Computed values

According to PET-OMat-S+D3(BJ) (machine-learned potential), the (11-20) surface of In2PSb (P3m1) (8.9 Å film) has a surface energy γ of 0.49 J/m^2.

At the r2SCAN+rVV10 level, the (111) surface of LaB6 (Pm-3m) (9.5 Å film) (remark: doubtful: it includes the strain energy of another functional's geometry) shows a surface energy γ of 1.83 J/m^2.

At the PW91 level, the (110) surface of RuCuAl (F-43m) (4.0 Å film) (remark: doubtful: it includes the strain energy of another functional's geometry) shows a surface energy γ of 1.17 J/m^2.

According to WC, a (010) slab of InSn (C2/m, #12) (8.5 Å film) (remark: doubtful: it includes the strain energy of another functional's geometry) has a surface energy γ of 0.53 J/m^2.

At the SevenNet-l3i5 (machine-learned potential) level, a (100) slab of alpha-CdSO₄ (Pmn2₁, #31) (16.4 Å film) shows a surface energy γ of 0.32 J/m^2.

According to DFT-LDA, a (110) slab of LiH (Fm3̄m, #225) (5.7 Å film) (remark: doubtful: it includes the strain energy of another functional's geometry) has a surface energy γ of 0.85 J/m^2.

According to GGA-PBE, a (010) slab of ordered W₀.₅Mo₀.₅Si₂ (Cmmm, #65) (15.8 Å film) has a surface energy γ of 2.41 J/m^2.

At the GGA-PBE level, a (010) slab of WMoGe₂Si₂ (Amm2, #38) (9.3 Å film) shows a surface energy γ of 1.87 J/m^2.